Calculations on the band of the rock of NH2 bonded to Hf and Si (2 modes per cell) at the reacting site after the step N-H* + Hf(NEtMe)4 → N-Hf(NEtMe)3* + HNEtMe on α-cristobalite SiO2(101) with 4.9 NH2 per nm² (1.6 nm² cell) with r2SCAN+rVV10 (remark: such values missed their lab check in r2SCAN+rVV10; one of several forms of this termination; the product may have lower forms; less sure, as it couples to atoms that were held) yield an ω_harm (intensity-weighted mean) of 516 cm^-1 and a harmonic band position after H → D exchange of 446 cm^-1.

With DFT-PBEsol, we obtain for Sc-doped wurtzite GaN with Sc on 16.7% of cation sites (film orientation (0001), biaxial strain 0%, one Ga40Sc8N48 SQS, switching path: uniform, via layered hexagonal) (remark: the same calculation in r2SCAN+rVV10 missed its lab check; real films switch at far lower fields) a theoretical intrinsic coercivity from the steepest slope of the polarization-reversal path, forward of 33.3 MV/cm and an ideal coercive field from the steepest point of the switching energy profile, backward of 33.6 MV/cm.

With DFT (r2SCAN), we obtain for an O atom (bonded to 2 In and 2 Zn; 3.85 Å from the defect) at an O vacancy (charge +2; the missing O was bonded to 3 In; nearest metals In at 2.1 Å, In at 2.2 Å, In at 2.6 Å, In at 2.7 Å and Zn at 3.6 Å) in a-InGaZnO (In:Ga:Zn = 3:1:2) (remark: not checked against measurements; a learned potential made the glass; without the cell's charged background, about 0.2 eV higher per unit of positive charge; with the core hole its sign may differ) an initial-state O 1s core-level shift (CLS) from the mean O binding energy in the defect-free film of 0.41 eV and an initial-state O 1s core-level binding energy shift relative to the same atom in the defect-free structure of 0.39 eV.

With hybrid DFT (HSE06), we obtain for chromium adatom on a free-standing trigonal-prismatic (2H) MoTe2 monolayer (remark: the same atoms are lower as another defect; such sites, shapes and spins missed their lab check) a Bader net charge on chromium in charge state 0 of 0.54 e, a separation between the Cr atom and its closest neighbour, Te, for q = -1 of 2.71 Å, a Cr atom height h relative to the outer atomic plane of the sheet at charge -1 of 1.66 Å and a Bader net charge on chromium in charge state -1 of 0.63 e.

Calculations on a Zn atom (bonded to 4 O and 1 H; to 5 O without the defect; 2.21 Å from the defect) at an O vacancy holding one H (charge +1; as H on metal; the missing O was bonded to 2 In and 2 Zn; nearest metals In at 2.0 Å, Zn at 2.2 Å, Zn at 2.2 Å, In at 2.6 Å and Zn at 3.2 Å) in amorphous InGaZnO4 with LAK on r2SCAN geometries (remark: such values missed their lab check; a learned potential made the glass) yield a ⁶⁷Zn NQCC (C_Q) of 22.9 MHz.

With rev-vdW-DF2, we obtain for Co_5 on clean GaN(10-10) (best structure from the search, no reaction with the substrate) (remark: the same calculation in r2SCAN+rVV10 missed its lab check; its magnetic state differs between methods) an island binding energy per atom with respect to well-separated adatoms (> 0 if bound) of 1.20 eV, a detachment energy of one atom to an isolated adatom of 1.67 eV, an energy per atom relative to the bulk metal of 1.42 eV, a cluster binding energy per atom with respect to atoms in vacuum (> 0 if bound) of 3.75 eV and an energy required to break up into separate 3- and 2-atom clusters on the surface of 0.94 eV.

With RPBE on r2SCAN geometries, we obtain for an Cu atom inserted into amorphous W64B20N16 (inserted into the largest voids, then relaxed, average over sites) (remark: not checked against measurements; a learned potential made the glass) an insertion energy relative to bulk Cu of 1.00 eV.

Calculations on t-HfO2 (space group P42/nmc) co-doped with 12.5% Gd and 6.25% Ce on cation sites plus 3.12% compensating V_O per O site (zero stress, one Hf26Gd4Ce2O62 special quasirandom structure (SQS)) with r2SCAN+rVV10 (remark: not checked against measurements; the tetragonal cell is distorted, and is tetragonal only on average) yield a mean electronic dielectric constant of 4.83.

Calculations on antipolar orthorhombic (Pbca) Hf0.5Zr0.5O2 with Gd on 6.25% of the cation sites and F on 3.12% of the anion sites (stress-free, one quasi-random Hf15Zr15Gd2O62F2 cell) with r2SCAN+rVV10 yield a Gd effective coordination number of 7.0, an average bond length l_av of Gd of 2.281 Å, a Hf effective coordination number of 6.8, an average bond length l_av of Hf of 2.136 Å, a Zr effective coordination number of 6.8 and an average bond length l_av of Zr of 2.151 Å.

With PBEsol on r2SCAN+rVV10 geometries, we obtain for a shorted capacitor of polar (Pca21) Hf0.5Zr0.5O2 (001) between Ti-ended TiN(111) electrodes (8 cation planes thick, ordered alloy, rock-salt TiN strained to fit the film, abrupt single-domain model, polarization counted from cubic fluorite, polarized from bottom to top, with one O vacancy between cation planes 3 and 4 from the bottom, on a site that is threefold in the bulk, one per 79 Å², neutral cell) (remark: not checked against measurements; the film became distorted at an interface) a formation energy of a vacancy with respect to O2 at 0 K, without correction of 6.31 eV.

With CCSD(T)//ωB97X-D3(BJ), we obtain for the gas-phase ion-pair formation e⁻ + Si(NMe2)(OH) → Si(NMe2)⁺ + OH⁻ + e⁻ (remark: not checked against measurements) a reaction threshold energy from thermochemistry at 0 K of 9.76 eV.

Calculations on a Zn atom (bonded to 4 O; 3.52 Å from the defect) at an O vacancy holding one H (charge +1; as H on metal; the missing O was bonded to 2 Ga and 1 Zn; nearest metals Ga at 1.8 Å, Ga at 2.1 Å, Ga at 3.2 Å, Zn at 3.4 Å and Zn at 3.4 Å) in amorphous In-Ga-Zn oxide (In:Ga:Zn = 1:1:2) with LAK on r2SCAN geometries (remark: such values missed their lab check; a learned potential made the glass; includes a lasting rearrangement of the glass) yield a ⁶⁷Zn NQCC (C_Q) of -18.4 MHz.

With PBE0-D3(BJ), we obtain for the gas-phase reaction Zr(SH)4 → Zr(SH)3 + SH a d(Zr-S) to the leaving ligand in the reactant of 2.423 Å, a total Mayer-Wiberg bond order to the leaving ligand of 1.10, a relaxed force constant of the bond that breaks of 191 N/m, a q_Bader(LG), reactant (LG = leaving group) of -0.54 e and a D_e to unrelaxed fragments of 399 kJ mol⁻¹.

With HISS, we obtain for V_O–F complex near the a-Al2O3/a-InGaZnO4 interface (1.5 angstroms inside the InGaZnO4 (amorphous) from interface 1) (remark: one site in one model; a nearby site is lower; a lower state of another sort isn't counted; a lower structure may be missing; not checked against measurements) a ΔE_pass relative to F2 molecules, E_F at mid-gap of a-InGaZnO4 (negative = exothermic) of -3.86 eV and an E_reaction (passivation by HF, −1/2 H2) at E_F = E_midgap of a-InGaZnO4, negative for exothermic of -0.82 eV.

With PBEsol + SOC + Landauer transport, we obtain for the Σ9 (552)/(-1-12)[1-10] asymmetric tilt grain boundary in CsCl-type IrAl (remark: the same calculation in r2SCAN missed its lab check on pure metals' clean boundaries; may not be converged) a specific resistance (resistance × area) of 10.8 fΩ m², an electron reflection coefficient R (mean) of 76.9 % and a Landauer conductance per unit area of 0.07110 ×10¹⁵ S/m².

Calculations on an O atom (bonded to 4 In; 2.78 Å from the defect) at an O vacancy holding two H (charge 0; as two H on metals; the missing O was bonded to 1 In and 3 Zn; nearest metals Zn at 1.9 Å, Zn at 2.1 Å, In at 2.1 Å, Zn at 2.8 Å and Zn at 3.3 Å) in a-InGaZnO (In:Ga:Zn = 3:1:1) with LAK on r2SCAN geometries (remark: such values missed their lab check; a learned potential made the glass) yield a NQCC C_Q for ¹⁷O of 1.68 MHz.